Calculated properties

HSE06, as a correction to r2SCAN run on CaZrV2O8 in I-4m2, (100) surface finished: depth of the HSE06 conduction band minimum below the vacuum level = 4.66 eV, ionization potential from the HSE06 hybrid functional = 8.64 eV
r2SCAN run on rhombohedral Ti₂Ta₂C₃ in R-3m, rhombohedral, face: (0 1 2) finished: proportion of the equilibrium crystal habit covered by {012} faces = 0.0 %
r2SCAN run on LaIr2Ga3 in Cmcm finished: computed E_gap = 0.00 eV
r2SCAN run on NbAs in P-6m2, (20-21) surface finished: surface energy per unit area = 2.00 J m-2
r2SCAN run on hexagonal Zr₃₆Ge₁₇SbN₁₈ in P-6m2, hexagonal finished: B_0 = 166 GPa
r2SCAN run on NaTl-type LiZn finished: formation enthalpy = -0.21 eV atom⁻¹
a search for surface states (r2SCAN) run on cubic PtSnTe in P2₁3, cubic (remark: may differ on a face or cut of like energy; a narrow gap among heavy atoms, without spin-orbit coupling) finished: computed band gap of the surface at the semilocal level = 0.00 eV
r2SCAN run on ThMg15 in P-6m2, interstitial N finished: binding energy E_b of one inserted N atom = 1.99 eV, relaxation volume of one N interstitial = 6.2 Å^3, change in total magnetization of the cell upon insertion of one N atom = 0.00 Bohr magnetons
r2SCAN run on tetragonal U₂IrC₂ in I4/mmm, tetragonal finished: B_0 = 180 GPa
r2SCAN, averaged at 300 K, over all directions run on rhombohedral ordered Mg₀.₈Hg₀.₂S in R3m, rhombohedral finished: mean hole effective mass m_h* = 1.07 m₀
r2SCAN run on monoclinic La₆Ir₃Ag in P2₁/m, monoclinic finished: density = 8.31 g cm⁻³, signed distance to the hull of all other phases (positive above) = 8 meV atom⁻¹, atomisation energy per atom = 5.44 eV atom⁻¹, N(E_F) = 0.65 per eV per atom
RPBE run on Li9SrPd3 in C2/m, compare: elements finished: RPBE equilibrium volume = 18.94 A^3/atom, energy of formation E_f at the RPBE level = -0.285 eV atom⁻¹